{"compound": "gallium zinc oxide (amorphous, 1 Ga per 5 Zn)", "system": "Zn atom (with a share of the trapped electrons; neighbours O at 2.02, 2.05 and 2.19 Å; nearest metal Zn at 2.45 Å; 3.25 Å from the defect) at an O vacancy holding one H (charge -1; as H on metal; the missing O was bonded to 2 Ga and 1 Zn; nearest metals Ga at 1.6 Å, Zn at 2.0 Å, Ga at 2.9 Å, Zn at 3.0 Å and Zn at 3.3 Å)", "method": "LAK ΔSCF on r2SCAN geometries", "remark": "not checked against measurements; a learned potential made the glass; metals trap two of the electrons, and in HSE06 such forms are almost never as stable as charge +1; without the cell's charged background, about 0.2 eV higher per unit of positive charge", "Zn 2p XPS binding energy shift vs. the mean over Zn atoms in the defect-free film [eV]": 0.01}
{"compound": "amorphous In-Zn oxide (In:Zn = 1:2)", "system": "Zn atom (neighbours O at 1.93, 1.96, 1.97 and 2.05 Å; nearest metal Zn at 3.08 Å; 2.43 Å from the defect) at interstitial H (charge +1; as a hydroxyl; nearest metals Zn at 2.4 Å, Zn at 2.5 Å, Zn at 2.6 Å, Zn at 2.7 Å and In at 2.7 Å)", "method": "LAK ΔSCF on r2SCAN geometries", "remark": "not checked against measurements; a learned potential made the glass; without the cell's charged background, about 0.2 eV higher per unit of positive charge", "Zn 2p XPS binding energy shift vs. the mean over Zn atoms in the defect-free film [eV]": 0.16}